Computed values

diamond-structure Ge (Fd-3m) in which In replaces 1.56% of the atoms (N_In = 6.8×10²⁰ cm⁻³), periodically repeated neutral dopants, lattice constants fixed at the undoped r2SCAN values, no SOC, L-point conduction band edge / r2SCAN (remark: not checked against measurements) / energy of the VBM above the Fermi level for the undoped host at the same hole concentration, assuming rigid bands 0.328 eV / rigid-band DOS at E_F of the host at the same p-type carrier concentration 3.4e+21 per eV per cm³
GaAs (space group F-43m) doped with 8.1×10²⁰ cm⁻³ Zn occupying 3.7% of the Ga sublattice, periodic neutral impurities, r2SCAN lattice of the undoped host, spin-orbit coupling neglected / LAK on r2SCAN geometries (remark: not checked against measurements) / E_V − E_F (undoped host with the same number of holes in jellium) 0.246 eV
diamond-structure Ge (Fd-3m) in which B replaces 1.56% of the atoms (N_B = 6.8×10²⁰ cm⁻³), periodically repeated neutral dopants, lattice constants fixed at the undoped r2SCAN values, no SOC, L-point conduction band edge / r2SCAN (remark: not checked against measurements) / energy of the VBM above the Fermi level for the undoped host at the same hole concentration, assuming rigid bands 0.328 eV / rigid-band DOS at E_F of the host at the same p-type carrier concentration 3.4e+21 per eV per cm³
Si (Fd-3m) with Ga on 1.85% of the Si sites (9.2×10²⁰ cm⁻³), periodic array of neutral dopants, at the undoped r2SCAN lattice, no spin-orbit coupling / LAK on r2SCAN geometries (remark: not checked against measurements) / energy of the VBM above the Fermi level for the undoped host at the same hole concentration, assuming rigid bands 0.283 eV / rigid-band DOS at E_F of the host at the same p-type carrier concentration 5.2e+21 per eV per cm³
2H-WSe2 (P63/mmc) with Ta on 4.17% of the W sites (6.7×10²⁰ cm⁻³), bulk layered crystal, periodic array of neutral dopants, at the undoped r2SCAN+rVV10 lattice, no spin-orbit coupling / LAK on r2SCAN+rVV10 geometries (remark: not checked against measurements; the sampled k-points may miss some valleys) / E_V − E_F 0.268 eV / E_C − E_F 1.427 eV
3C-SiC (space group F-43m) doped with 3.0×10²¹ cm⁻³ B occupying 6.25% of the Si sites, periodic neutral impurities, r2SCAN lattice of the undoped host, spin-orbit coupling neglected / r2SCAN (remark: not checked against measurements) / energy of the VBM above the Fermi level for the undoped host at the same hole concentration, assuming rigid bands 0.263 eV / rigid-band DOS at E_F of the host at the same p-type carrier concentration 1.6e+22 per eV per cm³
InP (F-43m) with Be on 3.12% of the In sites (6.1×10²⁰ cm⁻³), periodic array of neutral dopants, at the undoped r2SCAN+rVV10 lattice, no spin-orbit coupling / HSE06 on r2SCAN geometries (remark: not checked against measurements) / E_V − E_F (undoped host with the same number of holes in jellium) 0.185 eV
boron-doped Si₃Ge (P-4m2) containing 1.9×10²⁰ cm⁻³ of substitutional B_Ge (1.56% of that sublattice), ordered alloy, neutral dopants in a periodic supercell, undoped r2SCAN lattice parameters, without SOC / TASK on r2SCAN geometries (remark: not checked against measurements) / E_V − E_F 0.137 eV / E_C − E_F 0.892 eV
SiGe (space group F-43m) doped with 7.3×10²⁰ cm⁻³ In occupying 3.12% of the Si sublattice, ordered alloy, neutral dopants in a periodic supercell, undoped r2SCAN lattice parameters, without SOC / TASK on r2SCAN geometries (remark: not checked against measurements) / E_V − E_F (undoped host with the same number of holes in jellium) 0.329 eV
2H-MoSe₂ (P63/mmc) with a substitutional Ta_Mo density of 6.7×10²⁰ cm⁻³ (4.17% of the Mo sublattice), layered bulk, periodic dopants (q = 0), undoped r2SCAN+rVV10 cell, w/o SOC / LAK on r2SCAN+rVV10 geometries (remark: not checked against measurements; the sampled k-points may miss some valleys) / E_V − E_F 0.247 eV / E_C − E_F 1.277 eV
2H-WS₂ (P63/mmc) with a substitutional Ta_W density of 5.7×10²⁰ cm⁻³ (3.12% of the W sublattice), layered bulk, periodic dopants (q = 0), undoped r2SCAN+rVV10 cell, w/o SOC / r2SCAN on r2SCAN+rVV10 geometries (remark: not checked against measurements) / energy of the VBM above the Fermi level for the undoped host at the same hole concentration, assuming rigid bands 0.357 eV / rigid-band DOS at E_F of the host at the same p-type carrier concentration 2.6e+21 per eV per cm³
2H-WS₂ (P63/mmc) with a substitutional Nb_W density of 3.7×10²⁰ cm⁻³ (2% of the W sublattice), layered bulk, periodic dopants (q = 0), undoped r2SCAN+rVV10 cell, w/o SOC / TASK on r2SCAN+rVV10 geometries (remark: not checked against measurements) / energy of the VBM above the Fermi level for the undoped host at the same hole concentration, assuming rigid bands 0.280 eV / rigid-band DOS at E_F of the host at the same p-type carrier concentration 2e+21 per eV per cm³
GaAs (space group F-43m) doped with 3.4×10²⁰ cm⁻³ Be occupying 1.56% of the Ga sublattice, periodic neutral impurities, r2SCAN lattice of the undoped host, spin-orbit coupling neglected / LAK on r2SCAN geometries (remark: not checked against measurements) / E_V − E_F (undoped host with the same number of holes in jellium) 0.141 eV
3C-SiC (space group F-43m) doped with 3.0×10²¹ cm⁻³ Al occupying 6.25% of the Si sites, periodic neutral impurities, r2SCAN lattice of the undoped host, spin-orbit coupling neglected / TASK on r2SCAN geometries (remark: not checked against measurements) / energy of the VBM above the Fermi level for the undoped host at the same hole concentration, assuming rigid bands 0.274 eV / rigid-band DOS at E_F of the host at the same p-type carrier concentration 1.5e+22 per eV per cm³
GaN:Be (P6₃mc) with [Be] = 6.1×10²⁰ cm⁻³ (1.39% of Ga sites), periodic neutral impurities, r2SCAN lattice of the undoped host, spin-orbit coupling neglected / LAK on r2SCAN geometries (remark: not checked against measurements) / energy of the VBM above the Fermi level for the undoped host at the same hole concentration, assuming rigid bands 0.103 eV / rigid-band DOS at E_F of the host at the same p-type carrier concentration 9.6e+21 per eV per cm³
F-43m phase of SiGe with B-for-Ge substitution at 6.25% of the Ge positions (doping level 1.5×10²¹ cm⁻³), ordered alloy, neutral dopants in a periodic supercell, undoped r2SCAN lattice parameters, without SOC / LAK on r2SCAN geometries (remark: not checked against measurements) / E_V − E_F 0.430 eV / E_C − E_F 1.507 eV